First-principles data

GdCo3Ni2 (space group Cmmm) by WC (remark: not the ground state) → net magnetic moment μ 1.96 Bohr magnetons per atom
Cu4MnCdSn2S8 (space group Amm2) by HSE06 → net magnetic moment μ 0.31 Bohr magnetons per atom
GdPd2P2 (space group I4/mmm) by PBE+U → net magnetic moment μ 1.41 Bohr magnetons per atom
CrFeAs2 (space group Pmc21) by LDA → net magnetic moment μ 0.00 Bohr magnetons per atom
FeNiB2 (space group Amm2), (010)-oriented surface, film 5.7 angstroms in thickness by GGA-PBEsol → net magnetic moment μ 0.20 Bohr magnetons per atom
bcc iron (space group Im-3m), (111)-oriented surface, film 5.6 angstroms in thickness by PBE+rVV10L → net magnetic moment μ 2.50 Bohr magnetons per atom
CoCu3 (space group Pm-3m) by AM05 → net magnetic moment μ 0.33 Bohr magnetons per atom
face-centered cubic cobalt by PW91 → net magnetic moment μ 1.67 Bohr magnetons per atom [expt.: saturation moment per atom 1.7 μB (fcc, bulk phase value)]
MnCoFe5Ni (space group P4/mmm) by GGA-PBE → net magnetic moment μ 2.17 Bohr magnetons per atom
Mo4GaSe8 (space group F-43m), (001) surface, 10.1 Å film by GGA-PBEsol → net magnetic moment μ 0.05 Bohr magnetons per atom
GeCo (space group Pm-3m), (110)-oriented surface, film 4.1 angstroms in thickness by GGA-PBE → net magnetic moment μ 0.32 Bohr magnetons per atom
VMoCo2Si2 (space group P-4m2) by GGA-PBE → net magnetic moment μ 0.03 Bohr magnetons per atom
B2 FeRh (space group Pm-3m), (110) surface, 12.6 Å film by RPBE → net magnetic moment μ 2.12 Bohr magnetons per atom
VNiSi (space group F-43m) by AM05 → net magnetic moment μ 0.29 Bohr magnetons per atom
MnNiP (space group Pnma) by GGA-PBE → net magnetic moment μ 0.73 Bohr magnetons per atom
V2TaNbO8 (space group C222) by AM05 → net magnetic moment μ 0.31 Bohr magnetons per atom
dimanganese arsenide (Mn2As) (space group P4/nmm), (100)-oriented surface, film 3.6 angstroms in thickness by GGA-PBEsol → net magnetic moment μ 2.12 Bohr magnetons per atom
CoFe (space group Amm2), (010)-oriented surface, film 8.0 angstroms in thickness by GGA-PBE → net magnetic moment μ 2.23 Bohr magnetons per atom
YMnAl, (100) film, thickness t ≈ 10 Å (ordered-cell indices), Ga substitution at the outermost Al sites by GGA-PBE → net magnetic moment μ 0.89 Bohr magnetons per atom
CrCo, (110) film, about 9 Å thick ({100} on the underlying cubic axes), with Mn for the outermost Cr by GGA-PBE (remark: doubtful) → net magnetic moment μ 0.59 Bohr magnetons per atom
VHfZrNbO8 (space group I-4) by rev-vdW-DF2 → net magnetic moment μ 0.17 Bohr magnetons per atom
Mo2ZrTiO8 (space group C222) by LDA → net magnetic moment μ 0.27 Bohr magnetons per atom
CoIr2 (space group P-3m1), (0001)-oriented surface, film 12.7 angstroms in thickness by WC (remark: doubtful) → net magnetic moment μ 0.60 Bohr magnetons per atom
CoNi (space group R-3m), (11-20)-oriented surface, film 4.9 angstroms in thickness by r2SCAN+rVV10 → net magnetic moment μ 1.34 Bohr magnetons per atom
Fe2CoNiB2 (space group Fmm2), (110)-oriented surface, film 7.2 angstroms in thickness by GGA-PBE → net magnetic moment μ 0.93 Bohr magnetons per atom
MnFeNi (space group I4mm), (110)-oriented surface, film 6.9 angstroms in thickness by r2SCAN+rVV10 → net magnetic moment μ 2.38 Bohr magnetons per atom
Mn2AuAl (space group Pmmm) by GGA-PBEsol → net magnetic moment μ 1.49 Bohr magnetons per atom
C38-type manganese aluminum germanide, (100)-oriented surface, film 5.8 angstroms in thickness by vdW-DF2 → net magnetic moment μ 0.84 Bohr magnetons per atom
MgCuO3 (space group R-3), (0001)-oriented surface, film 4.6 angstroms in thickness by r2SCAN+D3(BJ) → net magnetic moment μ 0.20 Bohr magnetons per atom
FeCo3 (space group Pm-3m), (111)-oriented surface, film 8.0 angstroms in thickness by r²SCAN → net magnetic moment μ 2.03 Bohr magnetons per atom
VSnO4 (space group Cmmm) by GGA-PBEsol → net magnetic moment μ 0.17 Bohr magnetons per atom
L21 VCo2Al, (110)-oriented surface, film 6.0 angstroms in thickness by r²SCAN (remark: doubtful) → net magnetic moment μ 0.16 Bohr magnetons per atom